{"compound": "Mo2Ru2CN", "space_group": "Pm, no. 6", "method": "HSEsol", "density of states within about 0.4 eV of the Fermi energy [states/eV per atom]": 0.392}
{"compound": "TiNb3C2As2", "space_group": "P3m1", "system": "Ag substituting for Ti, 1 in 4", "method": "WC", "density of states within about 0.4 eV of the Fermi energy [states/eV per atom]": 0.340}
{"compound": "As3Se2", "space_group": "R-3m, no. 166", "method": "LDA", "density of states within about 0.4 eV of the Fermi energy [states/eV per atom]": 0.420}
{"compound": "Fe4NiGa2", "space_group": "R-3m, no. 166", "system": "neutral Ni-on-Fe antisite defect (NiFe) (next to 7 Fe, 4 Ga and 3 Ni), 28-atom supercell", "method": "r2SCAN", "density of states within about 0.4 eV of the Fermi energy [states/eV per atom]": 0.554, "spin polarization ratio near the Fermi energy [%]": -31.15, "net magnetic moment of the simulation cell (spin only) [μ_B]": 38.76, "maximum site-projected spin moment [μ_B]": 2.779}
{"compound": "LaNiCu11", "space_group": "P-1", "system": "neutral H interstitial, 26-atom cell", "method": "PBEsol", "density of states within about 0.4 eV of the Fermi energy [states/eV per atom]": 0.366}
{"compound": "AuCu6Ga", "space_group": "P-6m2, no. 187", "system": "neutral Cu vacancy (VCu) (site 1 of 2), 24-atom supercell", "method": "r2SCAN-L", "density of states within about 0.4 eV of the Fermi energy [states/eV per atom]": 0.294}
{"compound": "TaNb2MoS8", "space_group": "P-6m2, no. 187", "system": "neutral S vacancy (VS) (site 4 of 4), 48-atom supercell", "method": "rVV10", "density of states within about 0.4 eV of the Fermi energy [states/eV per atom]": 0.459, "spin polarization ratio near the Fermi energy [%]": -3.63, "net magnetic moment of the simulation cell (spin only) [μ_B]": 2.6, "maximum site-projected spin moment [μ_B]": 0.184}
{"compound": "rocksalt NbC", "method": "PBEsol", "density of states within about 0.4 eV of the Fermi energy [states/eV per atom]": 0.360}
{"compound": "Ca5Ir2Bi", "space_group": "Fmmm, no. 69", "system": "neutral Ir-on-Ca antisite defect (IrCa) (14-fold site), 32-atom supercell", "method": "N12", "density of states within about 0.4 eV of the Fermi energy [states/eV per atom]": 0.557}
{"compound": "SnPt3Se8", "space_group": "P-3m1, no. 164", "method": "HSE06+D3(BJ)", "density of states within about 0.4 eV of the Fermi energy [states/eV per atom]": 0.116}
{"compound": "TiNb2Ru6Al3", "space_group": "I4/mmm", "system": "neutral Ru vacancy (next to 4 Al and 4 Nb), 24-atom cell", "method": "LDA (VWN)", "density of states within about 0.4 eV of the Fermi energy [states/eV per atom]": 0.417}
{"compound": "NbW3SSe7", "space_group": "Pm, no. 6", "system": "neutral Se vacancy (VSe) (site 2 of 7), 24-atom supercell", "method": "rVV10", "density of states within about 0.4 eV of the Fermi energy [states/eV per atom]": 0.446}
{"compound": "SnSTe", "space_group": "R3m, no. 160", "system": "substitutional Pb impurity at the Sn site (PbSn) (3-fold site), 1-in-8 replacement", "method": "SCAN", "density of states within about 0.4 eV of the Fermi energy [states/eV per atom]": 0.293}
{"compound": "VRh6Al", "space_group": "P4/mmm, no. 123", "system": "substitutional Ni impurity at the Rh site (Ni_Rh) (site 2 of 2), 1-in-24 replacement", "method": "AM05", "density of states within about 0.4 eV of the Fermi energy [states/eV per atom]": 0.860}
{"compound": "RuWO5", "space_group": "Amm2, no. 38", "system": "(100) biaxial strain ε∥ = -0.75%, ordered-cell indexing", "method": "MS2", "density of states within about 0.4 eV of the Fermi energy [states/eV per atom]": 0.241}
{"compound": "WIrO6", "space_group": "Fm-3m, no. 225", "system": "substitutional Mo impurity at the W site (MoW), 1-in-4 replacement", "method": "BEEF-vdW", "remark": "doubtful", "density of states within about 0.4 eV of the Fermi energy [states/eV per atom]": 0.523}
{"compound": "W3MoSi8", "space_group": "P4/mmm, no. 123", "system": "neutral Mo-on-W antisite defect (MoW) (site 2 of 2), 48-atom supercell", "method": "r2SCAN", "density of states within about 0.4 eV of the Fermi energy [states/eV per atom]": 0.101}
{"compound": "η2-AlCu", "space_group": "C2/m", "system": "Ga substituting for Cu (site 2 of 3), 6.67% Ga", "method": "OFR2", "density of states within about 0.4 eV of the Fermi energy [states/eV per atom]": 0.226}
{"compound": "WMo2Ru5", "space_group": "Fmm2", "system": "neutral Ru-on-W antisite, 32-atom cell", "method": "r2SCAN", "density of states within about 0.4 eV of the Fermi energy [states/eV per atom]": 0.845}
{"compound": "Y2InN", "space_group": "R-3m, no. 166", "system": "substitutional P impurity at the N site (PN), 1-in-7 replacement", "method": "optB86b-vdW", "density of states within about 0.4 eV of the Fermi energy [states/eV per atom]": 0.552}
{"compound": "Sr2Au3ZnGa4", "space_group": "P-4m2, no. 115", "method": "PBEsol", "density of states within about 0.4 eV of the Fermi energy [states/eV per atom]": 0.451}
{"compound": "Ti6TaAlC4", "space_group": "P-6m2", "system": "neutral H interstitial, 48-atom cell", "method": "r2SCAN+D3(BJ)-ATM", "density of states within about 0.4 eV of the Fermi energy [states/eV per atom]": 0.433}
{"compound": "Ti3Sn", "space_group": "Pm-3m, no. 221", "system": "substitutional Ba impurity at the Ti site (BaTi), 1-in-24 replacement", "method": "HSE12s", "density of states within about 0.4 eV of the Fermi energy [states/eV per atom]": 0.904}
{"compound": "MnN", "space_group": "I4/mmm", "system": "B substituting for N, 1 in 16", "method": "optB88-vdW", "density of states within about 0.4 eV of the Fermi energy [states/eV per atom]": 0.637, "spin polarization ratio near the Fermi energy [%]": -4.13, "net magnetic moment of the simulation cell (spin only) [μ_B]": 0.747, "maximum site-projected spin moment [μ_B]": 2.888}
{"compound": "Sc4ZrNi2Bi", "space_group": "Fmmm", "method": "HISS", "density of states within about 0.4 eV of the Fermi energy [states/eV per atom]": 0.603}
{"compound": "TiPdIn", "space_group": "P-62m, no. 189", "method": "r2SCAN", "density of states within about 0.4 eV of the Fermi energy [states/eV per atom]": 0.710, "GH [GPa]": 47.73, "isotropic Young's modulus in the Voigt–Reuss–Hill (VRH) scheme [GPa]": 127.9, "stiffness matrix element C11 [GPa]": 218.2, "stiffness matrix element C12 [GPa]": 111.4, "stiffness matrix element C13 [GPa]": 107.4}
{"compound": "PtCu3Al3", "space_group": "R3m, no. 160", "system": "neutral Al vacancy (VAl) (next to 6 Al and 6 Cu), 28-atom supercell", "method": "vdW-DF2", "density of states within about 0.4 eV of the Fermi energy [states/eV per atom]": 0.372}
{"compound": "Ir2Zn2Ga", "space_group": "P4/mbm", "method": "LDA", "density of states within about 0.4 eV of the Fermi energy [states/eV per atom]": 0.288}
{"compound": "β-Hf", "method": "MS0", "density of states within about 0.4 eV of the Fermi energy [states/eV per atom]": 1.758}
{"compound": "Ta3NbW2C3", "space_group": "P3m1", "system": "neutral Ta interstitial, 36-atom cell", "method": "PBEsol", "density of states within about 0.4 eV of the Fermi energy [states/eV per atom]": 0.378}
{"compound": "Sr2CaPt4Ga3", "space_group": "C222, no. 21", "system": "substitutional Ni impurity at the Pt site (NiPt) (site 3 of 3), 1-in-12 replacement", "method": "HSE03", "density of states within about 0.4 eV of the Fermi energy [states/eV per atom]": 0.406}
{"compound": "BaNb7O9", "space_group": "P4/mmm, no. 123", "system": "substitutional C impurity at the O site (CO) (site 3 of 4), with 11.1% carbon", "method": "HISS", "density of states within about 0.4 eV of the Fermi energy [states/eV per atom]": 0.200}